{"compound": "orthorhombic YF3", "space_group": "#62", "system": "substitutional Ge on the Y site", "method": "DD-RSH-CAM", "remark": "the carriers may be the host's own; a charge may not be stable; the host's gap may be too wide; this method missed its lab check", "transition level above valence band (-2/-3) [eV]": 11.62, "transition level below conduction band (-2/-3) [eV]": 1.95}
{"compound": "gas-phase ion-pair formation e⁻ + GeCl3(OMe) → GeCl2(OMe)⁺ + Cl⁻ + e⁻", "method": "PBE0-D3(BJ)//ωB97X-D3(BJ)", "remark": "not checked against measurements", "thermochemical threshold energy at 0 K [eV]": 8.35}
{"compound": "(0001) face of β-Si3N4, starting from 6.0 F nm⁻² and 6.0 NH nm⁻², following replacement of 1.3 N nm⁻² at a ratio of 3 F per N", "system": "reaction N(surface) + 3 HF(g) → 3 F(surface) + NH3(g), A = 1.50 nm² per surface cell", "method": "RPBE//r2SCAN+rVV10", "remark": "not checked against measurements; a rebuilt layer, which a real surface needn't reach", "mean reaction energy (from zero up to this coverage) [eV]": -1.62, "mean reaction energy (from 0.7 per nm² up to this coverage) [eV]": -1.12}
{"compound": "Cl/Si(100)-(2×1) with Cl-Si-Si-Cl dimers", "system": "etch step (*Si)2(*SiCl)Si• + ClF3(g) → (*Si)2(*SiCl)SiF + ClF2(g) (the dangling bond taking F from ClF3), 1.18 nm² slab model", "method": "RPBE//r2SCAN+rVV10", "remark": "not checked against measurements; other bonds change too", "reaction energy (from the separated reactants to the adsorbed products, before desorption) [eV]": -5.16}
{"compound": "amorphous 1:3:6 indium-gallium-zinc oxide", "system": "O atom (bonded to 2 Ga and 2 Zn; 3.54 Å from the defect) at interstitial H (charge +1; as a hydroxyl; nearest metals Zn at 2.5 Å, Zn at 2.5 Å, Zn at 2.5 Å, In at 2.6 Å and Zn at 3.1 Å)", "method": "r²SCAN", "remark": "not checked against measurements; a learned potential made the glass; without the cell's charged background, about 0.2 eV higher per unit of positive charge; with the core hole its sign may differ", "initial-state O 1s binding-energy shift (relative to its element's mean in the defect-free film) [eV]": 0.50, "initial-state O 1s binding-energy shift (relative to the same atom without the defect) [eV]": -0.02}
{"compound": "Mg-Au compound Mg3Au", "space_group": "#185", "system": "r2SCAN-relaxed structure", "method": "PBEsol + Boltzmann transport with a constant mean free path", "remark": "not checked against measurements", "transverse orbital magnetoresistance Δρ/ρ (averaged over three axes, with field times mean free path at 100 T nm) [%]": 9.4, "transverse orbital magnetoresistance Δρ/ρ (averaged over three axes, with field times mean free path at 1000 T nm) [%]": 120, "longitudinal orbital magnetoresistance Δρ/ρ (averaged over three axes, with field times mean free path at 100 T nm) [%]": 5.2, "longitudinal orbital magnetoresistance Δρ/ρ (averaged over three axes, with field times mean free path at 1000 T nm) [%]": 43}
{"compound": "α-quartz SiO2", "system": "substitutional Sc on the Si site", "method": "r²SCAN", "unpaired electrons (charge +2)": 1, "unpaired electrons (charge +1)": 0.0, "unpaired electrons (charge 0)": 1, "unpaired electrons (charge -1)": 0.0}
{"compound": "GaN (gallium nitride)", "system": "substitutional Ni on the Ga site, charge 0, spin 3/2, about C3v symmetry, nucleus: Ga with 4 N at 1.95 Å, 5.51 Å from the atom with the most spin, mean of 3 alike", "method": "HSE", "remark": "the isotropic part lacks core polarization", "isotropic ⁶⁹Ga hyperfine coupling a [MHz]": -0.89, "axial ⁶⁹Ga hyperfine coupling b (A∥ = a + 2b) [MHz]": 0.12}
{"compound": "amorphous 2:1:1 indium-gallium-zinc oxide", "system": "In atom (bonded to 5 O; 2.09 Å from the defect) at an O vacancy (charge +2; the missing O was bonded to 3 In and 1 Zn; nearest metals In at 2.1 Å, In at 2.4 Å, Zn at 2.5 Å, In at 2.8 Å and Zn at 3.1 Å)", "method": "r²SCAN", "remark": "such values missed their lab check, which had only other elements; a learned potential made the glass; includes a lasting rearrangement of the glass", "quadrupole coupling C_Q of ¹¹⁵In [MHz]": -185, "field-gradient asymmetry η": 0.49}
{"compound": "scandium–palladium neutral-atom pair in isolation", "system": "positive sign corresponds to δ+ on Pd, lowest electronic state obtained", "method": "scalar-relativistic r2SCAN", "dipole moment (2 Å apart) [D]": -1.86}
{"compound": "a rearranged form of amorphous HfO2 with F, after replacing 3.3 O per nm² by 2 F each", "system": "1.20 nm² cell", "method": "r2SCAN+rVV10", "remark": "a rebuilt layer, which a real surface needn't reach; from a provisional projection; one patch of a glass that a learned potential made; the slab may be too thin", "mean F-Hf ICOHP (added F bonded to 1 Hf) [eV]": -7.30, "mean F-Hf bond order ICOBI (added F bonded to 1 Hf)": 0.86}
{"compound": "InGaZnO4 (indium gallium zinc oxide)", "space_group": "#10", "system": "Li-vacancy pair (Li_Zn–V_In), with an ordered cation distribution, In sublattice site surrounded by 6 O at 2.19 Å on average, net spin moment 2 μB when the charge is -2 and 1 μB when it is -3", "method": "DD-r2SCAN", "remark": "one charge is never the lowest (negative U); the pair isn't bound at some charges; such values missed their lab check", "relaxation energy (charge -2, from the geometry of charge -3) [eV]": 1.17, "Huang Rhys factor (charge -2, from the geometry of charge -3)": 37, "effective phonon energy (charge -2, along the -2/-3 configuration coordinate) [meV]": 28, "relaxation energy (charge -3, from the geometry of charge -2) [eV]": 1.30, "Huang Rhys factor (charge -3, from the geometry of charge -2)": 36, "effective phonon energy (charge -3, along the -2/-3 configuration coordinate) [meV]": 33}
{"compound": "bond scission in Ta(CH3O)2* to give Ta(CH3O)* and CH3O* on the N-terminated ε-TaN(10-11) slab", "method": "rev-vdW-DF2", "remark": "this method missed its lab check", "activation barrier from the adsorbed reactant [eV]": 0.89}
{"compound": "4H-SiC", "system": "interstitial Ni atom, total magnetic moment 1 μB for q = +1 and 0 μB for q = 0", "method": "HISS", "remark": "the carrier changes its orbital on the way; from an extrapolated curve; such barriers missed their lab check, and real ones can be far lower", "classical capture barrier from the configuration-coordinate curves (hole capture at charge 0) [eV]": 0.25}
{"compound": "amorphous 5:1:3 indium-gallium-zinc oxide", "system": "In atom (bonded to 5 O; to 6 O without the defect; 2.96 Å from the defect) at an O vacancy holding two H (charge 0; as two H on metals; the missing O was bonded to 3 In and 1 Zn; nearest metals In at 2.0 Å, In at 2.5 Å, Zn at 2.5 Å, In at 2.7 Å and In at 2.8 Å)", "method": "r²SCAN", "remark": "such values missed their lab check, which had only other elements; a learned potential made the glass; includes a lasting rearrangement of the glass", "quadrupole coupling C_Q of ¹¹⁵In [MHz]": 311, "field-gradient asymmetry η": 0.55}
{"compound": "AlSb (aluminum antimonide)", "space_group": "#216", "system": "intrinsic stacking fault on (111), ε⊥ = −3% (tension positive), energies as enthalpies at the resulting constant normal stress", "method": "LDA on r2SCAN geometries", "remark": "not checked against measurements", "fault energy [mJ/m²]": 35.3}
{"compound": "third intermediate in the aqueous cleavage of the Si-O bond of SiF3-OSi(NH2)3 (a cluster model of silicon oxynitride) by water (helped by H3PO4)", "system": "3 further explicit waters, etchant at 1 mol/L, associative path; at this point: adduct", "method": "ωB97M-V/SMD//B3LYP-D4", "Si-O Wiberg bond order (bond to the leaving group)": 0.50, "intrinsic atomic orbital charge on the central Si [e]": 1.94, "intrinsic atomic orbital charge on the leaving O [e]": -0.99}
{"compound": "an isolated pair of neutral Pd and La atoms", "system": "lowest electronic state found, head-on collision, by centre-of-mass energy", "method": "scalar-relativistic LDA", "remark": "not checked against measurements", "distance of closest approach (at 1000 eV) [Å]": 0.720, "distance of closest approach (at 3000 eV) [Å]": 0.523}
{"compound": "amorphous 1:3:2 indium-gallium-zinc oxide", "system": "96 O atoms, defect-free, melt-quenched sample 7", "method": "r²SCAN", "remark": "not checked against measurements; a learned potential made the glass", "standard deviation over atoms of the initial-state O 1s shift [eV]": 0.35, "lowest initial-state O 1s binding-energy shift (relative to their mean) [eV]": -0.82, "highest initial-state O 1s binding-energy shift (relative to their mean) [eV]": 0.91}
{"compound": "aqueous cleavage of the Zn-O bond of Zn(OH)(H2O)2-OZn(OH)(H2O)2 (a cluster model of an oxide of In, Ga, Zn or Sn, such as IGZO or ITO) by HF with H3O⁺", "system": "extra explicit H2O: 3, etchant: 1 mol/L, preassociated, pathway: metal binds incoming ligand first", "method": "ωB97M-V/SMD//B3LYP-D4", "remark": "this method missed its lab check; the change with temperature is unreliable; the metal has fewer neighbors than in many solids, so may react far more easily than its film; the metal may hold too few waters; ωB97M-V's barriers on metals are below measured ones; forms with a further bridge, which can be much lower, were left out", "Gibbs energy barrier at 80 °C (largest rise from the reactants or any minimum reached first) [kJ/mol]": 27.3, "log10 of the Eyring rate per bond in s⁻¹ (80 °C, 1 mol/L of preassociated etchant)": 8.8}
{"compound": "(31-41) TB in TiB2 (AlB2 structure)", "method": "r2SCAN + Landauer transport", "remark": "this method missed its lab check on pure metals' clean boundaries", "specific resistance of one spin channel alone (spin up) [fΩ m²]": 8.59, "specific resistance of one spin channel alone (spin down) [fΩ m²]": 7.50}
{"compound": "layered hexagonal (held flat) GaN with Ca on 12.5% of the cation sites and Hf on 12.5% of the cation sites", "system": "stress-free, one quasi-random Ga36Ca6Hf6N48 cell", "method": "r2SCAN+rVV10", "remark": "not checked against measurements", "lattice constant a [Å]": 3.445, "lattice constant c [Å]": 4.678}
{"compound": "alpha-Al2O3", "system": "substitutional vanadium on the Al site, isotropic average, -1 charge state, 3 unpaired spins, electron-phonon scattering not included", "method": "PBEsol (partly with r2SCAN force constants) + T-matrix and Boltzmann transport", "remark": "the same calculation in r2SCAN missed its lab check on dopants that give free carriers; the defect's scattering is probably a little low; leaves out scattering by the defect's spin or reorientation", "lattice thermal conductivity at 300 K (1e17 defects/cm³) [W/(m K)]": 36.5, "lattice thermal conductivity at 300 K (1e18 defects/cm³) [W/(m K)]": 36.4, "lattice thermal conductivity at 300 K (1e19 defects/cm³) [W/(m K)]": 35.9, "lattice thermal conductivity at 300 K (1e20 defects/cm³) [W/(m K)]": 32.0, "lattice thermal conductivity at 300 K (1e21 defects/cm³) [W/(m K)]": 20.4}
{"compound": "Ga2O3 in the amorphous phase", "system": "Ga atom (bonded to 5 O; 3.85 Å from the defect) at an O vacancy (charge 0; the missing O was bonded to 3 Ga; nearest metals Ga at 1.7 Å, Ga at 1.9 Å, Ga at 3.1 Å, Ga at 3.2 Å and Ga at 3.7 Å)", "method": "LAK on r2SCAN geometries", "remark": "such values missed their lab check; a learned potential made the glass; includes a lasting rearrangement of the glass", "quadrupole coupling C_Q of ⁷¹Ga [MHz]": 9.2}